Computed values

Crystal & Theory & Remark & Log10 of an upper bound on the rate constant in cm³ molecule⁻¹ s⁻¹ (100 °C, high-pressure limit) & Log10 of an upper bound on the rate constant in cm³ molecule⁻¹ s⁻¹ (200 °C, high-pressure limit) & Log10 of an upper bound on the rate constant in cm³ molecule⁻¹ s⁻¹ (300 °C, high-pressure limit) & Log10 of an upper bound on the rate constant in cm³ molecule⁻¹ s⁻¹ (400 °C, high-pressure limit) \\
\hline
gas-phase formation of Rh(CH3O)(CO)2 and HCl from RhCl(CO)2 and CH3OH by protonolysis & collision-limit rate theory on r2SCAN-D4//ωB97X-D3(BJ) & the same calculation in ωB97M-V missed its lab check on rates; no saddle was found, and the real rate may be far lower & -19.0 & -17.0 & -15.8 & -14.9 \\
gas-phase ligand-exchange reaction HfF4 + Al(CH3)2Cl → HfClF3 + Al(CH3)2F & collision-limit rate theory on PBE0-D3(BJ)//ωB97X-D3(BJ) & not checked against measurements; no saddle was found, and the real rate may be far lower; the pair may be trapped as a complex & -9.6 & -9.6 & -9.6 & -9.5 \\
insertion channel of the gas-phase SiCl2 + MoO2Cl2 reaction leading to MoO2(SiCl3)Cl & collision theory for hard spheres 5 Å across & not checked against measurements; no saddle was found, and the real rate may be far lower; may be far slower at low pressure & -9.6 & -9.5 & -9.5 & -9.4 \\
insertion channel of the gas-phase SiCl2 + HfI4 reaction leading to Hf(SiCl2I)I3 & collision-limit rate theory on r2SCAN-D4//ωB97X-D3(BJ) & the same calculation in ωB97M-V missed its lab check on rates; no saddle was found, and the real rate may be far lower; may be far slower at low pressure; the bond is only partly broken in the product & -9.6 & -9.6 & -9.6 & -9.8 \\